First-principles data

Mn6Si2B (space group P-62m, No. 189) by r2SCAN → root-mean-square displacement of Mn along one axis at 0 K 0.039 Å, root-mean-square displacement of Si along one axis at 0 K 0.047 Å, root-mean-square displacement of B along one axis at 0 K 0.063 Å
RbBaPS4 (space group Pnma) by r2SCAN+rVV10 and r2SCAN → electron polaron coupling constant α 3.33, e⁻ polaron binding energy 67 meV, electron polaron effective mass 1.4 m0, hole Fröhlich parameter αh 4.84, hole polaron binding energy 101 meV, ⟨ħω_LO⟩ 19 meV
Ba2SiSe2S2 (space group P21/m, No. 11) by r2SCAN+rVV10 and r2SCAN → strongest IR peak position 427 cm-1, infrared intensity IIR of the strongest IR-active phonon 424 km/mol, infrared intensity sum 1926 km/mol, maximum polar LO phonon wavenumber 547 cm-1
orthorhombic calcium metagermanate perovskite by r2SCAN → largest phonon frequency in the Brillouin zone 794 cm-1, DOS-weighted average phonon frequency ωav 368 cm-1, Debye temperature from the mean phonon frequency 705 K, width of the largest phonon bandgap 57 cm-1, vibrational zero-point energy 68.4 meV atom⁻¹, specific heat cv at 298 K 0.590 kJ/(kg K)